Simulation summary

TaMo4 (space group Fmmm, No. 69), (0 1 0) surface, thickness t = 4.5 Å; LDA; mean nearest-neighbour distance: 2.540 Å; film thickness measured between the outermost atomic centers: 2.366 Å; shortest interatomic distance: 2.467 Å
RhCo2 (space group P-3m1, No. 164), (11-20) surface, thickness t = 3.9 Å; PBE; mean nearest-neighbour distance: 2.385 Å; film thickness measured between the outermost atomic centers: 2.566 Å; shortest interatomic distance: 2.248 Å
rock-salt VC (space group Fm-3m, No. 225), (0 0 1) surface, thickness t = 16.5 Å; r2SCAN; mean nearest-neighbour distance: 2.028 Å; film thickness measured between the outermost atomic centers: 14.61 Å; shortest interatomic distance: 1.924 Å
ordered In0.5Al0.5N (space group I-42d, No. 122), (1 1 0) surface, thickness t = 6.6 Å; PBEsol; mean nearest-neighbour distance: 1.903 Å; film thickness measured between the outermost atomic centers: 5.329 Å; shortest interatomic distance: 1.800 Å